Crystal & Space group & System & Method & Result & experimental value \\
\hline
HfNb2TiO8 & Pm & at 8 GPa & LDA & density of states within about 0.4 eV of the Fermi level 0.434 states/eV per atom & - \\
B2 MnZn & Pm-3m & - & LDA & density of states within about 0.4 eV of the Fermi level 0.768 states/eV per atom; largest spin moment on one atom 2.772 μB & Mn0.50Zn0.50 (alloy, β1, CsCl type, Pm-3m): ordered moment 3.4 μB (for Mn, canted, total Mn moment, neutron diffraction) \\